According to r2SCAN+D3(BJ), BiAt3 (R-3, rhombohedral) (remark: without LO-TO splitting) has a maximum zone-center phonon frequency (no LO-TO splitting) of 120 cm⁻¹.
At the PET-OMat-S (machine-learned potential) level, Hg3Mg4S3Te4 (R3m, rhombohedral) (remark: without LO-TO splitting) shows a maximum zone-center phonon frequency (no LO-TO splitting) of 348 cm⁻¹.
According to DFT (PBEsol), Rh3Ni3Ag2Al8 (P4/mmm) (remark: without LO-TO splitting) has a maximum zone-center phonon frequency (no LO-TO splitting) of 352 cm⁻¹.
At the PET-OMat-S+D3(BJ) (machine-learned potential) level, Cd5Hg2STe6 (Cm, monoclinic) (remark: without LO-TO splitting) shows a maximum zone-center phonon frequency (no LO-TO splitting) of 252 cm⁻¹.